Computed values

Within MS2, CdSSnTe (Amm2) is found to have a calculated band gap of 0.0 eV.
Within HSE03, Hg$_{3}$SeTe$_{2}$ (Imm2) (remark: doubtful: the step to a band edge, which was taken from another method's bands, may not hold here) is found to have a calculated band gap of 0.0 eV.
WSeTe (P-6m2) was studied in rev-vdW-DF2, where its calculated band gap equals 0.6 eV.
Within DFT-PBE, CdMgS$_{2}$ (P3m1) is found to have a calculated band gap of 1.8 eV.